First-principles data

[DFT-r2SCAN] La3Ir8In (R3m, #160): per-atom electron population of the occupied In(5s) states = 1.2, occupied In 5s band center relative to the Fermi level = -5.80 eV, per-atom electron population of the occupied In(5p) states = 1.9, occupied In 5p band center relative to the Fermi level = -3.87 eV
[DFT-r2SCAN] NaInSi2O6 (C2/c): abs(CQ) for In = 39.1 MHz, max. NQR freq. (In) = 6.46 MHz, silicon electric field gradient (Vzz) = -3.28 ×10²¹ V/m², (Vxx − Vyy)/Vzz at the Si site = 0.09
[DFT-r2SCAN] SrScPd (P4/nmm): per-atom electron population of the occupied Sc(3d) states = 1.8, occupied Sc 3d band center relative to the Fermi level = -1.95 eV, per-atom electron population of the occupied Pd(4d) states = 9.4, occupied Pd 4d band center relative to the Fermi level = -3.57 eV
[DFT-r2SCAN] beta-ytterbium orthoborate: effective mass of electrons = 22.00 mₑ
[r2SCAN+U] CoTcF6 (R-3, #148): average net Bader charge per Co atom = 1.61 e, average net Bader charge per Tc atom = 2.45 e, average net Bader charge per F atom = -0.68 e
[DFT-HSE06] TlCl4 (C2/m, #12): calculated minimum direct energy gap = 3.11 eV, calculated Eg (with SOC) = 3.01 eV, calculated lowest direct bandgap including spin-orbit interaction = 3.11 eV
[r2SCAN+rVV10] Ba2Mn2Sb2O (P6_3/mmc, #194): bulk elastic modulus = 49 GPa
[DFT-r2SCAN] YAl2 (yttrium dialuminide) (P6_3/mmc, #194): density of electronic states at εF = 0.49 per eV per atom